Computed values

- hydroxylated monoclinic HfO2(-111), with 2.3 terminal OH and 2.3 bridging OH per nm², adsorbed product of the step O-H* + CoCp2 → O-Co(C5H5)* + CpH, coverage 0.76 per nm²: r2SCAN on r2SCAN+rVV10 geometries (remark: the product may have lower forms) ΔE_vac (adsorbate-covered minus adsorbate-free surface) -0.13 eV
- bare, unpassivated (-111) surface of the monoclinic polymorph of ZrO2, intact adsorbed CoCp(CO)2, surface concentration Γ = 0.75 nm⁻²: r2SCAN on r2SCAN+rVV10 geometries ΔE_vac (adsorbate-covered minus adsorbate-free surface) -0.18 eV